Calculated properties

Experimentally, YbH3 (Fm-3m) has a density of 8.33 g/cm³ (fcc). When ytterbium(III) hydride (#225) is calculated with r²SCAN, the calculated density is 9.04 g/cm3, the decomposition energy (negative if stable) is 86 meV atom⁻¹, the cohesive energy (E_coh) is 2.76 eV per atom and the D(E_F) is 0.87 per eV per atom. When As4TeSe2 (#8) is calculated with r2SCAN+rVV10, the calculated density is 5.53 g/cm3, the cohesive energy (E_coh) is 2.90 eV per atom and the D(E_F) is 0.025 per eV per atom. When Ba4Sr2Ta2O11 (Cm) is calculated with r²SCAN, the calculated density is 6.40 g/cm3 and the cohesive energy (E_coh) is 6.27 eV per atom. We ran GGA-PBE on Tl2MoO4 (C2) and found that its calculated density is 6.32 g/cm3, its decomposition energy (negative if stable) is -125 meV atom⁻¹ and its cohesive energy (E_coh) is 4.84 eV per atom. When NiAlSi (#129) (no spin) is calculated with r²SCAN, the calculated density is 4.56 g/cm3, the cohesive energy (E_coh) is 4.78 eV per atom and the D(E_F) is 0.306 per eV per atom. When YAsTe (#62) is calculated with r2SCAN+rVV10, the calculated density is 6.42 g/cm3, the decomposition energy (negative if stable) is -47 meV atom⁻¹ and the cohesive energy (E_coh) is 4.69 eV per atom. We ran r2SCAN+D4 on C2H11P2O2N (#1) and found that its calculated density is 1.30 g/cm3 and its decomposition energy (negative if stable) is 155 meV atom⁻¹. When ordered PI0.5Cl3.5 (#8) is calculated with r2SCAN+D4, the calculated density is 2.22 g/cm3 and the decomposition energy (negative if stable) is 86 meV atom⁻¹. We ran r²SCAN on Ti2VCo (Fm-3m) and found that its calculated density is 5.95 g/cm3, its decomposition energy (negative if stable) is 48 meV atom⁻¹, its cohesive energy (E_coh) is 4.85 eV per atom and its D(E_F) is 0.79 per eV per atom. We ran r2SCAN+rVV10 on NaBeN (#64) and found that its calculated density is 2.39 g/cm3, its decomposition energy (negative if stable) is -42 meV atom⁻¹ and its cohesive energy (E_coh) is 4.05 eV per atom. We ran r²SCAN on alpha-NaFeO2-type SrHfN2 (R-3m) and found that its calculated density is 8.56 g/cm3, its decomposition energy (negative if stable) is 17 meV atom⁻¹ and its cohesive energy (E_coh) is 6.03 eV per atom. When SrY2Te4 (R-3m) is calculated with GGA-PBE, the calculated density is 4.94 g/cm3, the decomposition energy (negative if stable) is 55 meV atom⁻¹ and the cohesive energy (E_coh) is 4.29 eV per atom. When PuVB4 (#65) is calculated with GGA-PBE, the calculated density is 9.31 g/cm3, the decomposition energy (negative if stable) is -1 meV atom⁻¹ and the cohesive energy (E_coh) is 6.24 eV per atom. When CeZn6Al3 (#63) is calculated with r²SCAN, the calculated density is 6.01 g/cm3, the decomposition energy (negative if stable) is 81 meV atom⁻¹, the cohesive energy (E_coh) is 2.53 eV per atom and the D(E_F) is 0.34 per eV per atom. When Ac2CuFeO6 (#148) is calculated with r²SCAN, the calculated density is 9.09 g/cm3, the decomposition energy (negative if stable) is -35 meV atom⁻¹, the cohesive energy (E_coh) is 5.83 eV per atom and the D(E_F) is 0.05 per eV per atom. We ran r2SCAN+U on CsMnPO4 (R-3) and found that its calculated density is 4.08 g/cm3 and its decomposition energy (negative if stable) is 33 meV atom⁻¹.